Computed values

Cl on O's site in amorphous InGaZnO4 of low density (5.24 g/cm³), at an O site originally bonded to Ga at 1.86 Å, Ga at 1.90 Å, Zn at 2.03 Å, Zn at 2.27 Å, Fermi level at the conduction band minimum, against ½Cl2 and ½O2 by DD-PBE0 (remark: a learned potential made the glass; not checked against measurements; one site in one model) => formation energy (charge +1) 2.61 eV
CH2C(CH2)CO adsorbed on Ru(0001) by optB88-vdW//rev-vdW-DF2 (remark: the same calculation in rev-vdW-DF2 missed its lab check) => formation energy (against CH4(g), H2O(g) and H2(g)) 3.37 eV
SiH<sub>3</sub> adsorbed on Mo(110) with an Si precoverage of 10.7 nm⁻², 1.12 nm² cell by r2SCAN+rVV10//rev-vdW-DF2 (remark: the same calculation in rev-vdW-DF2 missed its lab check on clean surfaces) => formation energy (against SiH4(g) and H2(g)) -0.90 eV, change in adsorption energy from the clean surface (positive if weaker) 1.46 eV